DFT results

r²SCAN+rVV10 gives the cesium lanthanum copper selenide CsLa2CuSe4 (Cmcm) a mean phonon frequency (Cs) of 67 cm-1, a mean phonon frequency (La) of 110 cm-1, a mean phonon frequency (Cu) of 105 cm-1 and a mean phonon frequency (Se) of 130 cm-1.
DFT-r2SCAN predicts that Ca2NiGa (R3m) has a plasma energy (a) of 4.7 eV and a plasma energy (c) of 4.1 eV.
r²SCAN + SOC gives hole transport in magnesium gallium aluminum selenide MgGaAlSe4 (I-4) a Seebeck coefficient at 300 K (doping 1e+18 per cm³) of 571 μV/K, a Seebeck coefficient at 300 K (doping 1e+19 per cm³) of 376 μV/K, a Seebeck coefficient at 300 K (doping 1e+20 per cm³) of 203 μV/K and a Seebeck coefficient at 300 K (doping 1e+21 per cm³) of 79 μV/K.
r²SCAN+U gives K2FeP2O7 (P-421m) a vibrational free energy (50 K) of 80 meV/atom, a vibrational free energy (100 K) of 78 meV/atom, a vibrational free energy (200 K) of 66 meV/atom, a vibrational free energy (298 K) of 48 meV/atom, a vibrational free energy (600 K) of -42 meV/atom and a vibrational free energy (1000 K) of -214 meV/atom.
DFT-r2SCAN predicts that the zirconium nickel phosphide ZrNi4P2 (P4_2/mnm) has a plasma energy (a) of 3.2 eV and a plasma energy (c) of 3.6 eV.
DFT-r2SCAN gives Na3BeAlSi2O8 (P21212) a highest polar longitudinal frequency of 1121 cm-1.
r²SCAN+U and HSE06 predicts that Sr4MoO6 (C2/c) has a static dielectric constant of 16.7.
DFT-r2SCAN predicts that the lanthanum yttrium vanadium oxide LaY3V4O16 (C222) has a formation energy of -3.28 eV per atom.